First-principles data

At the DFT (PBEsol) level, a single Sn adatom at an A step (with a square microfacet) of Pt(111) shows an energy change for attachment to the step from the lower terrace, relative to the terrace site of -0.773 eV.
According to RPBE, the isolated In adatom on Ru(0001) at an A step (square microfacet) has an energy change for attachment to the step from the lower terrace, relative to the terrace site of -0.738 eV.
According to RPBE, a single Al adatom at a B step (with a triangular microfacet) of Hf(0001) has an energy change for attachment to the step from the lower terrace, relative to the terrace site of -0.665 eV.
According to RPBE, a single Al adatom at an Cu-substituted B-type step of Al(111), with every second edge atom replaced by Cu (remark: the added element's arrangement is assumed) has an energy change for attachment to the step from the lower terrace, relative to the terrace site of -0.563 eV.